Task: estimate the binary-encounter-Bethe (BEB) theory on G0W0 levels//ωB97X-D3(BJ) result for gaseous ZnCl(NMe2) (name: chloro(dimethylamido)zinc) (remark: not checked against measurements).
Answer: electron energy at the peak of the ionization cross section 78 eV

Q: What does r2SCAN give for a Ga atom (bonded to 4 O; 2.88 Å from the defect) at interstitial H (charge -1; as a hydroxyl; nearest metals Ga at 2.4 Å, In at 2.5 Å, In at 2.6 Å, Ga at 2.9 Å and In at 3.1 Å) in amorphous indium gallium zinc oxide with an atomic ratio of In:Ga:Zn = 3:1:1 (remark: not checked against measurements; a learned potential made the glass; it may ionize in a larger cell; metals trap two of the electrons, and in HSE06 such forms are almost never as stable as charge +1; includes a lasting rearrangement of the glass; without the cell's charged background, about 0.2 eV higher per unit of positive charge; with the core hole its sign may differ)?
A: The initial-state Ga 1s binding-energy shift (relative to its element's mean in the defect-free film) is 0.05 eV and the initial-state Ga 1s binding-energy shift (relative to the same atom without the defect) is 0.14 eV.

Q: What does r2SCAN give for GaAs (F-43m) at a substitutional Sn doping level of 3.4×10²⁰ cm⁻³ (As-site dopant fraction x = 1.56%) (periodically repeated neutral dopants, lattice constants fixed at the undoped r2SCAN values, no SOC) (remark: not checked against measurements; its carriers are neither clearly free nor bound; the valence band edge is ill-defined)?
A: The shift on doping of the lowest level into which the valence band edge splits is -0.284 eV, the spectral weight of the lowest level into which the valence band edge splits is 26 %, the shift on doping of the second-lowest level into which the valence band edge splits is 0.166 eV and the spectral weight of the second-lowest level into which the valence band edge splits is 73 %.

Q: What does CCSD(T) with measured sublimation enthalpies and rev-vdW-DF2's formation energy of the solid give for the overall deposition reaction MoF6(g) + 7/2 SiH2I2(g) → MoSi2(s) + 3/2 SiF4(g) + 7 HI(g)?
A: The reaction enthalpy at 298 K is -6.78 eV.

Q: What does r2SCAN give for an O atom (bonded to 2 In and 1 Ga; 3.94 Å from the defect) at interstitial H (charge -1; as a hydroxyl; nearest metals Ga at 2.3 Å, Ga at 2.5 Å, In at 2.6 Å, In at 3.1 Å and In at 3.2 Å) in amorphous indium gallium zinc oxide with an atomic ratio of In:Ga:Zn = 3:2:1 (remark: such values missed their lab check; a learned potential made the glass; metals trap two of the electrons, and in HSE06 such forms are almost never as stable as charge +1; includes a lasting rearrangement of the glass)?
A: The quadrupole coupling C_Q of ¹⁷O is 5.71 MHz and the field-gradient asymmetry η is 0.15.

Task: estimate the r²SCAN-D4/SMD//B3LYP-D4 result for the splitting of Si(CH2SiH3)(OH)2-NHSiH3 (model cluster for SiCN) at its Si–N bond by aqueous HF with two etchant molecules taking part (associative route in 1 M pre-associated etchant with 3 extra explicit solvent waters) (remark: this method missed its lab check; ωB97M-V's Si-N barriers are far below those from measured etch rates).
Answer: Gibbs energy barrier at 25 °C (largest rise from the reactants or any minimum reached first) 38.4 kJ/mol and log10 of the Eyring rate per bond in s⁻¹ (25 °C, 1 mol/L of preassociated etchant) 6.1

Task: estimate the r²SCAN+rVV10 result for an SnS-type monolayer of SnSe (at -4% biaxial strain, in a form that is relaxed from a start with the two planes slid opposite ways, and the metals close together between the chalcogens, on the polar form's lattice) (remark: not checked against measurements).
Answer: energy relative to the polar form 248.49 meV per 4-atom cell

Q: What does harmonic transition-state theory on optB88-vdW//rev-vdW-DF2 give for loss of one O atom from adsorbed MoOI4 to the surface, forming MoI4* and O*, on Si-terminated Mo5Si3(110) (remark: the same calculation in rev-vdW-DF2 missed its lab check on barriers; the barrier may be far too high, as the path may not begin at the reactant's lowest pose)?
A: The log10 of the forward rate constant in s⁻¹ (200 °C) is 4.9, the log10 of the forward rate constant in s⁻¹ (300 °C) is 6.3, the log10 of the forward rate constant in s⁻¹ (400 °C) is 7.2, the log10 of the backward rate constant in s⁻¹ (300 °C, per site at unit coverages) is 2.4 and the log10 of the reaction probability per collision from the gas (300 °C) is 0.0.

Task: estimate the LAK on r²SCAN geometries result for GaSb (F-43m) with Zn on 1.56% of the Ga sites (2.7×10²⁰ cm⁻³) (periodic array of neutral dopants, at the undoped r2SCAN+rVV10 lattice, no spin-orbit coupling) (remark: the same calculation in HSE06 missed its lab check).
Answer: rise of the absorption edge (undoped host with as many holes in rigid bands) 0.319 eV, optical effective mass (undoped host with as many holes in rigid bands) 0.310 m_e and unscreened plasma energy (undoped host with as many holes in rigid bands) 1.10 eV

Task: estimate the PBEsol on HSE06 geometries result for W on Zn's site with added H (charge +5; 1.9 Å into the amorphous InGaZn4O7 from the interface; nearest its centre are O at 0.9 Å, H at 1.3 Å and W at 1.3 Å) in a stack of a-Al2O3/a-InGaZn4O7 stack (remark: atoms' shifts narrowly missed their lab check; one small model of the interface; includes a wider rearrangement of the stack; an unsure alignment).
Answer: initial-state Zn 2p binding-energy shift caused by the defect (one atom 2.9 Å from the defect's centre) 1.43 eV, initial-state O 1s binding-energy shift caused by the defect (one atom 3.0 Å from the defect's centre, the lower in value of 2 sorts there) 0.94 eV, initial-state O 1s binding-energy shift caused by the defect (one atom 3.0 Å from the defect's centre, the higher in value of 2 sorts there) 1.40 eV, initial-state Zn 2p binding-energy shift caused by the defect (one atom 3.1 Å from the defect's centre) 1.55 eV, initial-state Al 2p binding-energy shift caused by the defect (one atom 3.3 Å from the defect's centre) 1.08 eV and initial-state O 1s binding-energy shift caused by the defect (one atom 3.3 Å from the defect's centre) 0.96 eV

Task: estimate the BEEF-vdW + harmonic transition-state theory on rescaled rev-vdW-DF2 geometries and vibrations result for outward diffusion of C at the Si-terminated ZrSi2(021) surface (axes c < a < b, 1.6 C atoms/nm², from its most stable site up to 2.58 Å deep to that on the surface) (remark: not checked against measurements; a host atom moved far off its site).
Answer: log10 of the rate constant in s⁻¹ (200 °C) 2.1, log10 of the rate constant in s⁻¹ (300 °C) 4.0 and log10 of the rate constant in s⁻¹ (400 °C) 5.3

Q: What does TASK give for N on the O site near the a-SiO2/a-InGaZnO4 heterointerface (interface model 2) (a-InGaZnO4 side of interface 1, d = 6.4 Å) (remark: one site in one model; shallow levels aren't counted; includes a wider rearrangement of the stack; a more oxidized form may be more stable)?
A: The stable charge with the Fermi level at the VBM of amorphous InGaZnO4 is 5 e.

Q: What does r2SCAN give for an In atom (bonded to 6 O; 2.64 Å from the defect) at interstitial H (charge +1; as a hydroxyl; nearest metals Zn at 2.4 Å, Zn at 2.4 Å, In at 2.5 Å, In at 2.6 Å and Ga at 2.7 Å) in amorphous In-Ga-Zn oxide (In:Ga:Zn = 2:1:2) (remark: such values missed their lab check, which had only other elements; a learned potential made the glass)?
A: The quadrupole coupling C_Q of ¹¹⁵In is -73 MHz and the field-gradient asymmetry η is 0.86.

Task: estimate the HSE06 on r²SCAN geometries result for an O atom (bonded to 4 Zn; 3.72 Å from the defect) at an O vacancy (charge 0; the missing O was bonded to 1 Ga and 3 Zn; nearest metals Zn at 1.4 Å, Ga at 1.7 Å, Zn at 1.9 Å, Zn at 2.4 Å and Zn at 3.4 Å) in amorphous Ga-Zn oxide (Ga:Zn = 1:2) (remark: such values missed their lab check; a learned potential made the glass).
Answer: quadrupole coupling C_Q of ¹⁷O 2.23 MHz

Q: What does r2SCAN give for the manganese–calcium complex (Mn_Ga–Ca_Ga) in wurtzite GaN (overall spin moment 4 μB when the defect charge is -1, 5 μB when it is -2) (remark: the pair isn't bound at some charges; such barriers missed their lab check, and real ones can be far lower)?
A: The classical capture barrier from the configuration-coordinate curves (electron capture at charge -1) is 0.10 eV, the Marcus capture barrier (electron capture at charge -1) is 0.10 eV and the Marcus capture barrier (hole capture at charge -2) is 0.97 eV.

Q: What does HSE06 give for the copper–silicon complex (Cu_i–Si_Hf) in baddeleyite-type HfO2 (charge +2, spin 1/2, about C1 symmetry, nucleus: Cu with 5 O at 1.91 to 2.24 Å, 1 Si at 2.52 Å and 1 Hf at 2.74 Å, part of the defect and with the most spin) (remark: transition-metal guests' couplings missed their lab check; much of the isotropic part may be the PAW potential's error; the orbital term is left out, and may be large)?
A: The isotropic ⁶³Cu hyperfine coupling a is -317 MHz.

Q: What does rev-vdW-DF2 on r²SCAN+rVV10 geometries give for one He atom in amorphous WO3 (at one cell's bottleneck, centred 4.13 Å from the nearest atom of the undisturbed glass, closest contact He to O 4.14 Å) (remark: not checked against measurements; a learned potential made the glass; its cells are open ones, with large voids; the barrier is only a lower bound for its path; a lower path may be missing; the top is approximate, as no saddle converged)?
A: The barrier to permeation (highest point of the easiest path through the glass, relative to the free gas) is -0.01 eV and the barrier to diffusion (highest point of the easiest path through the glass, relative to the lowest site) is 0.02 eV.

Task: estimate the HSE06 on r²SCAN+rVV10 geometries result for layered hexagonal AlN alloyed with Li and Si (2.08% and 4.17% of the cation sublattice, respectively), flat layers imposed (σ = 0, single SQS configuration, Al45Si2LiN48) (remark: not checked against measurements).
Answer: highest filled level relative to the wurtzite phase's (aligned at the anions) 0.40 eV and lowest empty level relative to the wurtzite phase's (aligned at the anions) 0.31 eV

Task: estimate the r²SCAN on HSE06 geometries result for Sc on Si's site next to vanadium (V, which isn't a vacancy) on Si's site in 4H-SiC (space group P63mc) (4H polytype, charge +1, spin 1/2, on the quasi-cubic site of Si and the quasi-cubic site of Si, about C1 symmetry, nucleus: C with 4 Si at 1.88 to 1.90 Å, 2.81 Å from the atom with the most spin, the lower in isotropic coupling's size of 2 such) (remark: in a test radical the isotropic part was over 25% off the all-electron value).
Answer: isotropic ¹³C hyperfine coupling a 16.8 MHz and axial ¹³C hyperfine coupling b (A∥ = a + 2b) 7.55 MHz

Q: What does rev-vdW-DF2//r²SCAN+rVV10 give for the etch step (*Ge)2(*GeBr)GeBr + Cl(g) → (*Ge)2GeBrCl + *GeBr• (Cl• breaking the Ge-Ge dimer bond) on mono-Br-terminated Ge(100)-(2×1) (one Br bonded to each dimer atom) (lateral cell area of 1.28 nm²) (remark: r2SCAN+rVV10 missed its lab check on barriers; a barrierless path may exist; semilocal DFT tends to lower or remove radicals' barriers; without the halogen atom's spin-orbit coupling)?
A: The transition-state energy (relative to the separated reactants) is -1.40 eV.

Q: What does r²SCAN+rVV10 give for a gain peak (mostly the O-H stretch of hydrogen-bonded OH bonded to Ga and In) in the infrared difference spectrum (after less before, reacting groups only, field normal to the surface, 20 cm-1 line width) of the step O-SiH3* + H2O → O-SiH2(OH)* + H2 (earlier: SiH3(NiPr2) binds at O-H and loses NiPr2 as HNiPr2) on amorphous InGaZnO4 surface with 6.9 OH groups per nm² (lateral cell size 1.2 nm²) (remark: such values missed their lab check in r2SCAN+rVV10; one small patch, and a learned potential made the glass; the product may have lower forms)?
A: The harmonic wavenumber is 3216 cm-1.

Task: estimate the LAK on r²SCAN geometries result for an O atom (bonded to 4 Zn at 1.93 to 2.05 Å) in amorphous indium-zinc oxide (1:5 In:Zn) (quenched structure 6, no defects) (remark: such values missed their lab check; a learned potential made the glass).
Answer: quadrupole coupling C_Q of ¹⁷O 2.35 MHz

Task: estimate the PBEsol result for the vacancy–nitrogen complex (V_Ta–N_i) in Ta (space group Im-3m) (remark: not checked against measurements).
Answer: formation energy relative to that of N's most stable site 2.79 eV

Q: What does r²SCAN+rVV10//rev-vdW-DF2 give for HCHO(ads) → HCO(ads) + H(ads) on Ir(111) at a CH2CHCH2 precoverage of 2.9 nm⁻² (simulation cell of 1.03 nm² in the surface plane) (remark: the same calculation in rev-vdW-DF2 missed its lab check on clean surfaces' barriers; the saddle is mainly another motion than the bond's breaking; the clean surface's value is doubtful)?
A: The energy of the transition state less that on the clean surface, both relative to the gas is -0.09 eV.